Computed values

Ag2CuAl [P4mm] by HSE06 hybrid DFT → D(E) averaged from about 0.2 eV below to about 0.2 eV above EF 0.229 states/eV per atom, average Fermi velocity 10.84 10⁵ m/s
half-Heusler HfRhBi by RPA@r2SCAN → heat of formation -0.7 eV atom⁻¹
AgCuF6 [R-3], -1.2% biaxial strain in the (11-20) plane by DFT (PBEsol) → magnetization M 0.0 μB/atom
B3N2As [I-4m2], uniaxially strained by +0.75% along [110] by HSE06 hybrid DFT → calculated band gap 1.8 eV
Li2BaZrO4 [I-42m] by MACE-MPA-0 (machine-learned potential) → polycrystalline shear modulus in the Voigt-Reuss-Hill approximation 27.74 GPa, E_VRH 72.78 GPa, c11 129.0 GPa, c12 50.17 GPa, c13 36.24 GPa, c33 89.85 GPa
B7P2Bi3Sb2 [R3m], 5 GPa by HSE06 hybrid DFT → calculated lowest direct bandgap 0.942 eV
MgZnO2 [Pmmn], 12 GPa by r2SCAN meta-GGA → lattice constant a 2.943 Å, unit-cell edge length b 4.152 Å, lattice parameter c 5.873 Å, density 5.631 g/cc, average nearest-neighbor distance ⟨dNN⟩ 2.058 Å, shortest Zn–neighbor distance in the first coordination shell 2.076 Å
B3AlP2Sb2 [P3m1] by DFT (PBEsol) → density 4.562 g/cc, average nearest-neighbor distance ⟨dNN⟩ 2.094 Å, lattice constant a 3.271 Å, lattice parameter c 14.33 Å, average nearest-neighbor distance at the 4-coordinate B site 2.077 Å
MgCd4Te5 [Imm2] by r2SCAN meta-GGA → mean electronic dielectric constant ε∞ 6.861, orientationally averaged refractive index in the long-wavelength limit 2.619
Ba2LaHfO6 [C2/m] by HSE06 hybrid DFT (remark: doubtful: a missing or small moment may come from starting with too little spin, or none) → calculated band gap 0.0 eV
ZnAl4Sb4S [R3m] by HSE06 hybrid DFT → calculated band gap 1.1 eV
Ba2PtAu [Amm2] by r2SCAN meta-GGA → lowest zone-center optical phonon frequency (negative if imaginary) 46.60 1/cm